Computed values

As measured, undoped ZnSnO3 (R3c) has a band gap of 3.4 eV. HSE06 hybrid DFT predicts that B substituting for Zn in LN-type ZnSnO3 (1 in 8) has a calculated largest eigenvalue gap in the neighborhood of the Fermi level of 2.726 eV and a calculated energy separation between the highest filled and lowest empty states of 0.000 eV.
GGA-PBEsol predicts that a Ga dopant on a Mg site (GaMg) in Sn$_{2}$ZnMgAs$_{4}$ (space group I$\bar{4}$) (site fraction 1/5) has a substitution energy E$_{sub}$ of 0.77 eV.
GGA-PBEsol predicts that Sn2Si5C (space group Cm) has a wavenumber of the lowest-lying optical phonon at the Brillouin zone centre (negative if imaginary) of 62.23 1/cm.
r²SCAN+SOC predicts that the (100) surface plane of Cu$_{2}$GeS$_{3}$ (space group Imm2) (d$_{slab}$ = 3.7 Å) has an ionization potential of 5.04 eV.
TM predicts that the (100) surface of TlHfS2F (space group P21/m) (15.0 Å film) has an ionization potential of 6.08 eV.
HSE06 hybrid DFT gives Zn substituting for Ga in AuCu2GaTe4 (space group I-42m) (1 in 4) a density of electronic states g(E) within roughly 0.4 eV on either side of the Fermi level of 0.480 states/eV per atom.
DFT-LDA predicts that the (11$\bar{2}$0) surface plane of Zr$_{2}$O (space group P$\bar{3}$m1) (d$_{slab}$ = 6.5 Å) (remark: doubtful: it includes the strain energy of another functional's geometry) has a surface energy σ of 2.27 J/m².
DFT-LDA gives a (100) film of SrAg5In (about 7 Å thick, with Au for the outermost Ag) a density of electronic states g(E) within roughly 0.2 eV on either side of the Fermi level of 0.359 states/eV per atom.